First-principles data

## gas-phase dissociative ionization e⁻ + Ti(OMe)4(OMe2) → Ti(OMe)3(OMe2) + OCH3⁺ (rearranged) + 2 e⁻
ωB97M-V//ωB97X-D3(BJ) results
remark: not checked against measurements
thermochemical onset at 0 K: 10.93 eV

## amorphous-phase InGaZnO4 with a clean, unfunctionalized surface, etch step (*Br)(*OH)GaBr2 → the surface without it + GaBr3(g) (GaBr3 leaving; once the site has reacted with 3 HBr), at the Ga that starts bonded to O at 1.93, Br at 2.28, Br at 2.28 and Br at 2.39 Å, whose 1.93 Å bond breaks, 1.16 nm² cell
r²SCAN+rVV10 results
remark: it's only for a move to another site; one patch of a glass that a learned potential made; the saddle may be that of another motion
dipole change Δμ per cell along the outward surface normal (TS minus starting surface): 0.10 e Å

## clean Si(100) (p(2×2), buckled dimers), one impact of a neutral 12 eV H atom, incident along the normal, on a line that passes 1.79 Å from Si at the top and 0.84 Å from Si 1.4 Å below the top, slab at 0 K, depths below the host's highest atom, negative above it
r²SCAN molecular dynamics results
remark: the slab is thin for this impact; one trajectory, not a mean
instantaneous depth of the bombarding particle 7.4 fs into the trajectory: 0.97 Å
instantaneous depth of the bombarding particle 8 fs into the trajectory: 1.20 Å
instantaneous depth of the bombarding particle 17.2 fs into the trajectory: 4.48 Å
instantaneous depth of the bombarding particle 26.5 fs into the trajectory: 8.16 Å
instantaneous depth of the bombarding particle 34.7 fs into the trajectory: 11.33 Å
instantaneous depth of the bombarding particle 44.3 fs into the trajectory: 14.98 Å

## reaction Co(tmeda)Cl2* + Si* → Co(tmeda)Cl* + SiCl* on Si-terminated CoSi2(111), tmeda: tetramethylethylenediamine
harmonic transition-state theory on optB88-vdW//rev-vdW-DF2 results
remark: the same calculation in rev-vdW-DF2 missed its lab check on barriers; the barrier may be too low, as DFT didn't follow the whole path; a lower minimum lies just before the saddle
log10 of the site-normalized forward rate constant in s⁻¹ at unit coverages, 200 °C: 11.8
log10 of the site-normalized forward rate constant in s⁻¹ at unit coverages, 300 °C: 11.7
log10 of the site-normalized forward rate constant in s⁻¹ at unit coverages, 400 °C: 11.6